compound; case; theory; remark; result
isolated slab of 8 cation layers cleaved from bulk Fm-3m fluorite CeO2 parallel to (110); with 1 × (3 O replaced by 2 N) on each face per 42 Å² cell; HSE06 on r2SCAN+rVV10 geometries; not checked against measurements; "surface energy per unit area (mean of both faces, relative to the crystal and free NH3 and H2O at 0 K) 3.02 J/m²; energy relative to the bulk cubic (fluorite, Fm-3m) phase and free NH3 and H2O at 0 K 979.6 meV per cation; reaction energy per 3 O replaced by 2 N in the bare film, consuming NH3 and releasing H2O (negative if favorable) 4.799 eV; absolute value of the vacuum-level discontinuity across the film 0.00 eV; ΔIP vs. bare film (bulk VBM reference, mean of both surfaces) -0.74 eV"
free-standing (100) slab of antipolar orthorhombic (Pbca) Hf0.5Zr0.5O2 with 2 cation layers; indexed on a 10.0 × 5.2 × 5.1 Å cell, Hf and Zr in alternate planes, bare; r2SCAN on r2SCAN+rVV10 geometries; "not checked against measurements; it may have no barrier to the lower form; only metastable"; "surface energy per unit area (mean of both faces) 1.83 J/m²; ΔE vs. bulk monoclinic (P21/c) 1553.1 meV per cation; absolute value of the vacuum-level discontinuity across the film 0.00 eV"
substrate-free brookite-type TiO2 film ((111) orientation, 6 cation layers); indexed on a 9.2 × 5.4 × 5.1 Å cell, bare; r2SCAN on r2SCAN+rVV10 geometries; not checked against measurements; "surface energy per unit area (mean of both faces) 1.00 J/m²; absolute value of the vacuum-level discontinuity across the film 0.01 eV"
free-standing (11-20) film of hexagonal La2O3, space group P-3m1, 8 cation layers thick; indexed on a 3.9 × 3.9 × 6.1 Å cell, with 2 H2O taken up on each face per 41 Å² cell; HSE06 on r2SCAN+rVV10 geometries; the same calculation in r2SCAN+rVV10 missed its lab check; "surface energy per unit area (mean of both faces, relative to the crystal and free H2O at 0 K) -0.09 J/m²; adsorption energy per H2O relative to the bare film (negative if favorable) -1.459 eV"
free-standing (100) slab of antipolar orthorhombic (Pbca) HfO2 with 5 cation layers; indexed on a 10.0 × 5.2 × 5.0 Å cell, bare; r2SCAN+rVV10; "not checked against measurements; it may have no barrier to the lower form; only metastable"; "surface energy per unit area (mean of both faces) 2.45 J/m²; ΔE vs. bulk monoclinic (P21/c) 829.5 meV per cation; ΔE above the lowest-energy configuration found for the same film 161 meV per cation; absolute value of the vacuum-level discontinuity across the film 0.23 eV"
free-standing (010) slab of antipolar orthorhombic (Pbca) ZrO2 with 4 cation layers; indexed on a 10.1 × 5.3 × 5.1 Å cell, bare; r2SCAN+rVV10; "not checked against measurements; it may have no barrier to the lower form; only metastable"; "surface energy per unit area (mean of both faces) 1.93 J/m²; ΔE vs. bulk monoclinic (P21/c) 793.8 meV per cation; ΔE above the lowest-energy configuration found for the same film 81 meV per cation; absolute value of the vacuum-level discontinuity across the film 0.00 eV"